DFT results

compound & case & method & remark & ΔE$_{ads}$ for the molecularly adsorbed state (negative = stable) [eV] \\
\hline
a-HfO$_2$ (6.7 OH/nm²) & tetrakis(tert-butoxo)hafnium adsorbed on a full inhibitor layer of bis(dimethylamino)dimethylsilane (bound by SiMe2(NMe2)2 + H* → SiC4H12N* + C2H7N; 1.7 per nm²), 1.19 nm² surface unit cell & rev-vdW-DF2//r2SCAN+rVV10 & not checked against measurements; crowded by its periodic images; one patch of a glass that a learned potential made & -0.92 \\
SiO$_2$ (amorphous, Si-CH$_3$ surface density 4.1/nm²) & Mo(CO)6 adsorbed, 1.45 nm² surface unit cell & rev-vdW-DF2//r2SCAN+rVV10 & not checked against measurements; one patch of a glass that a learned potential made; the slab may have a lower form & -0.46 \\
a-Al$_2$O$_3$ (7.2 OH/nm²) & bis(ethylbenzene)molybdenum adsorbed on a full inhibitor layer of bis(dimethylamino)dimethylsilane (bound by SiMe2(NMe2)2 + H* → SiC4H12N* + C2H7N; 1.8 per nm²), less one molecule per cell,, 1.11 nm² surface unit cell & rev-vdW-DF2//r2SCAN+rVV10 & not checked against measurements; crowded by its periodic images; one patch of a glass that a learned potential made; the slab has a lower form & -1.16 \\
bare tungsten(110) & tricarbonyl(cycloheptatriene)molybdenum adsorbed on a full inhibitor layer of bis(dimethylamino)dimethylsilane (bound by SiMe2(NMe2)2 → SiC4H12N* + C2H6N*; 1.3 per nm²), 1.48 nm² surface unit cell & optB88-vdW//r2SCAN+rVV10 & not checked against measurements; it binds more strongly between the inhibitors & -0.73 \\
bare NiAl(110) & tetrakis(dimethylamido)hafnium adsorbed on a full inhibitor layer of aniline (bound by aniline → C6H6N* + ½ H2; 4.3 per nm²), 0.92 nm² cell & optB88-vdW//r2SCAN+rVV10 & not checked against measurements & -1.01 \\
Cl- and NH-capped β-Si$_3$N$_4$(0001) (6.0 and 6.0 sites/nm², respectively) & Mo(CO)6 adsorbed, 1.50 nm² surface unit cell & HSE06-D3(BJ)//r2SCAN+rVV10 & not checked against measurements & -0.46 \\
amorphous Ta2O5 with 4.7 OH per nm² & tricarbonyl(trimethylenemethane)ruthenium adsorbed on a full inhibitor layer of trimethoxy(propyl)silane (bound by Si(nPr)(OMe)3 + H* → SiC5H13O2* + CH4O; 1.6 per nm²), less one molecule per cell,, 1.27 nm² cell & rev-vdW-DF2//r2SCAN+rVV10 & not checked against measurements; one patch of a glass that a learned potential made; the slab has a lower form & -0.58 \\
a-TiO$_2$ (4.1 OH/nm²) & H2O adsorbed on a full inhibitor layer of butanethiol (bound by BuSH + OH* → C4H9S* + H2O; 2.7 per nm²), 1.46 nm² surface unit cell & HSE06-D3(BJ)//r2SCAN+rVV10 & r2SCAN+rVV10 missed its lab check on layers' densities and losses; one patch of a glass that a learned potential made & -0.73 \\
bare Ru(0001) & tris(tert-butoxy)(hydroxy)silane adsorbed, 1.01 nm² cell & optB88-vdW//r2SCAN+rVV10 & not checked against measurements; crowded by its periodic images & -1.70 \\
TiN(100) (clean surface) & MoO2Cl2 adsorbed on a full inhibitor layer of CF3COOH (bound by CF3COOH → C2O2F3* + ½ H2; 5.6 per nm²), less one molecule per cell,, 1.78 nm² surface unit cell & rev-vdW-DF2//r2SCAN+rVV10 & not checked against measurements & -1.30 \\
bare Mo(110) & diethyl disulfide adsorbed, 1.12 nm² cell & optB88-vdW//r2SCAN+rVV10 & not checked against measurements & -2.16 \\
p(2×2) asymmetric-dimer structure of clean Si$_{0.5}$Ge$_{0.5}$(100) & PH3 adsorbed, 1.22 nm² surface unit cell & rev-vdW-DF2//r2SCAN+rVV10 & not checked against measurements; one random arrangement of the alloy & -1.05 \\
hydroxylated m-ZrO$_2$(-111), bridging OH coverage 4.5 nm⁻² & tetrakis(tert-butoxo)hafnium adsorbed, 1.33 nm² surface unit cell & ωB97M-V//r2SCAN+rVV10 & not checked against measurements; includes a rearrangement of the surface & -2.95 \\
clean C54-TiSi$_2$(001) & MoCl5 adsorbed on a full inhibitor layer of butanal (bound by butanal → C4H7O* + H*; 3.8 per nm²), less one molecule per cell,, 1.57 nm² surface unit cell & rev-vdW-DF2//r2SCAN+rVV10 & not checked against measurements; a better pose may have been missed; the slab has a lower form & -1.67 \\
bare copper(111) & bis(cyclopentadienyl)ruthenium adsorbed on a full inhibitor layer of pyridine (bound by pyridine → C5H4N* + ½ H2; 4.7 per nm²), less one molecule per cell,, 1.48 nm² surface unit cell & optB88-vdW//r2SCAN+rVV10 & not checked against measurements & -0.81 \\
amorphous MoO$_3$, OH coverage 4.1 nm⁻² (native MoOx model) & HfCl4 adsorbed on a full inhibitor layer of butylphosphonic acid (bound by BuPO3H2 + OH* → PC4H10O3* + H2O; 3.4 per nm²), 1.46 nm² surface unit cell & optB88-vdW//r2SCAN+rVV10 & not checked against measurements; a structure isn't fully relaxed; includes a rearrangement of the surface; one patch of a glass that a learned potential made & -1.36 \\